{"formula": "ScMnBr5", "sg": "C2/c", "xc": "r2SCAN", "volume [Å³/atom]": 33}
{"formula": "CH4N2O", "sg": "Pnma", "case": "at 6 GPa", "xc": "r2SCAN+D3(BJ)", "volume [Å³/atom]": 7}